Computed values

formula	symmetry	case	method	remark	result
Ag₄Cu₃	I4mm, #107	-	DFT-LDA	doubtful: it includes the strain energy of another functional's geometry	formation energy 0.10 eV/atom
Ta₄ZnC₂P	P-6m2, #187	B substituting for C, substituted fraction x = 1/8	r2SCAN meta-GGA	-	substitution energy -0.09 eV
Hf2ZrTaS8	C2/m	sheet, 2 layers	r2SCAN+D3(BJ)-ATM	-	work function 5.28 eV
SnSi₆C₄Ge₃	P1, #1	In substituting for Si (site 1 of 6), substituted fraction x = 1/18	r2SCAN meta-GGA	-	substitution energy -1.27 eV
Ba4SrMg3Si4	Pm	-	MACE-MPA-0 (machine-learned potential)	-	transverse speed of sound in a polycrystal 2.222 km/s; elastic Debye temperature 237.2 K
Sc₄Ni₃In	C2/m, #12	-	r2SCAN meta-GGA	-	density of states within about 0.4 eV of the Fermi level 0.653 states/eV per atom
Pt₃ZnPb₂	Cmcm, #63	-	DFT (PBEsol)	-	transverse speed of sound in a polycrystal 1.428 km/s; elastic Debye temperature 177.8 K
cesium sodium iron chloride	I4/mmm, #139	Br substituting for Cl, substituted fraction x = 1/18	AM05	-	net spin moment of the cell 15 μB; largest spin moment on one atom 3.918 μB